Calculated properties

[r2SCAN+rVV10+SOC] Tl₂CdGeSe₄ in I4̄2m, #121, point defect V_Tl×, 32-atom cell, from the pure elements (remark: doubtful: it includes the strain energy of another functional's geometry): formation energy = 1.48 eV
[PBEsol] CaLaZnIn, (110)-oriented film, about 8 Å thick: work function = 3.43 eV
[HSE06] CsLi₂Sb in Pmmn, #59: formation energy = -0.66 eV/atom
[PBEsol] IrO2 in P42/mnm, Er substituting for Ir, 1 in 8: lattice constant a = 4.542 Å, lattice constant c = 3.176 Å, mean distance from the doped site to its 6 nearest neighbours = 2.124 Å, change in volume per atom = 3.892 %